the gas-phase dissociative electron attachment e⁻ + SiCl2(NEtMe) → SiCl2 + NEtMe⁻ was studied in ωB97M-V//ωB97X-D3(BJ) (remark: not checked against measurements), where its thermochemical threshold energy at 0 K equals 1.53 eV.
the gas-phase dissociative ionization e⁻ + HfCl2(NMe2)2 → HfCl2(NMe2)⁺ + NMe2 + 2 e⁻ was studied in PBE0-D3(BJ)//ωB97X-D3(BJ) (remark: not checked against measurements), where its thermochemical threshold energy at 0 K equals 10.81 eV.
A hydrogen interstitial defect in zinc blende AlSb (each chemical potential set to the energy per atom of the pure element) was studied in HSE (remark: not checked against measurements), where its formation energy with Fermi level in mid gap equals 1.09 eV, its most stable charge with Fermi level in mid gap equals -1 e, its formation energy with Fermi level at valence band top (charge +1) equals 0.67 eV and its formation energy with Fermi level at valence band top (charge -1) equals 1.97 eV.
Gallium-site vanadium in InGaZnO4 [P2/m] (ordered cations, spin moment of 1 μB in the +1 charge state and 2 μB in the 0 charge state) was studied in r²SCAN (remark: one charge would lose its carrier to a band), where its mass-weighted displacement ΔQ between the charge states (+1/0) equals 3.05 amu^½ Å and its largest displacement of an atom between the charge states (+1/0) equals 0.29 Å.